Calculations on a Ga atom (bonded to 4 O; 3.41 Å from the defect) at an O vacancy (charge +2; the missing O was bonded to 1 In, 1 Ga and 1 Zn; nearest metals Zn at 2.0 Å, Ga at 2.3 Å, In at 2.5 Å, Ga at 3.1 Å and Ga at 3.3 Å) in amorphous InGaZnO4 with r2SCAN (remark: not checked against measurements; a learned potential made the glass; without the cell's charged background, about 0.2 eV higher per unit of positive charge; with the core hole its sign may differ) yield an initial-state Ga 1s core-level shift (CLS) from the mean Ga binding energy in the defect-free film of 0.53 eV and a ΔE_B(Ga 1s, initial state) with respect to the same site in the defect-free cell of 0.61 eV.